[r²SCAN] amorphous InGaZnO4 generated with a cooling rate of 3 K/ps, Zn atom (bonded to 5 O at 1.93 to 2.22 Å), non-defective cell, melt-quench realization 3 (remark: such values missed their lab check; a learned potential made the glass): ⁶⁷Zn C_Q = -25.6 MHz, asymmetry parameter η of the electric field gradient tensor = 0.27